- Bi2MgO4 (C2/m): G₀W₀@r2SCAN (with r2SCAN's spin-orbit coupling added) calculated direct QP gap (G₀W₀+SOC) 4.01 eV, calculated minimum direct gap minus fundamental gap from G0W0 with spin-orbit coupling 0.50 eV